First-principles data

1. interstitial hydrogen near the interface of amorphous Al2O3 on (-201) β-Ga2O3, 4.7 Å inside a-Al2O3 from interface 1, coordinated by 1 O (q = +1) or 2 Al (q = -1): r²SCAN (remark: one site in one model; a metastable level in HSE06; the same calculation in HSE06 missed its lab check) transition level above valence band of β-Ga2O3 (0/-1) 2.66 eV
2. Al on Ga's site near the interface of amorphous SiO2 on β-Ga2O3(-201), at a depth of 2.5 Å inside the β-Ga2O3, measured from interface 1: HISS (remark: one site in one model; a metastable level in HSE06; the same calculation in HSE06 missed its lab check) transition level above valence band of β-Ga2O3 (+1/0) 1.35 eV